Computed values

bare Ru(0001), N atom (bonded to 2 C and W) of intact adsorbed W(NtBu)2(NMe2)2, coverage 0.63 per nm² / r2SCAN ΔSCF on r2SCAN+rVV10 geometries (remark: not checked against measurements; partly dissociated, with a bond stretched by over 18%; at best metastable, as a reacted form is lower) / core-level N 1s binding-energy shift (relative to N bonded to 2 C and W in gaseous W(NtBu)2(NMe2)2, after adding the adsorbate-free surface's work function): -0.20 eV / initial-state part of the N 1s shift (relative to N bonded to 2 C and W in gaseous W(NtBu)2(NMe2)2, after adding the adsorbate-free surface's work function): 1.75 eV / final-state (screening) part of the N 1s shift (relative to N bonded to 2 C and W in gaseous W(NtBu)2(NMe2)2, after adding the adsorbate-free surface's work function): -1.95 eV